{"compound": "Ti2La2SiO9", "space_group": "C2/m", "method": "r2SCAN", "formation energy [eV/atom]": -3.5}
{"compound": "cubic RuSi(100) contacted by cubic HfC(100)", "method": "r2SCAN+rVV10 with HSE06 band edges", "remark": "this method failed a lab check: a barrier's change between two metals on one substrate", "electron barrier [eV]": 0.430, "hole barrier [eV]": 0.267}
{"compound": "MAX-phase Zr2InN(0001) deposited on rock-salt HoN(100)", "method": "r2SCAN+rVV10", "shortest distance across [Å]": 2.33, "interface dipole [eV]": 2.04}
{"compound": "ScOBr on PtTeS", "method": "HSE06 with r2SCAN's spin-orbit shift", "theoretical lower sheet's gap [eV]": 1.23, "theoretical upper sheet's gap [eV]": 4.83}
{"compound": "tetragonal Hg2GeSe4(001) deposited on orthorhombic InGaN2(100) [wurtzite (11-20)]", "method": "r2SCAN+rVV10 with HSE06 band edges", "valence offset (film less substrate) [eV]": -0.566, "conduction offset (film less substrate) [eV]": -1.04}
{"compound": "Al6NbZr", "space_group": "P4/mmm", "method": "r2SCAN", "density [g/cm³]": 4.33, "energy above competing phases [meV/atom]": 22, "cohesive energy [eV/atom]": 4.69, "states at Fermi level [per eV per atom]": 0.22}
{"compound": "I4/mmm SnF4(001) on Fm-3m SrF2(111)", "method": "r2SCAN+rVV10 with HSE06 band edges", "valence offset (film less substrate) [eV]": -2.91, "conduction offset (film less substrate) [eV]": -6.43}
{"compound": "fcc Au(111) deposited on cubic CdSe(110)", "method": "r2SCAN+rVV10", "shortest distance across [Å]": 2.62, "interface dipole [eV]": 0.276}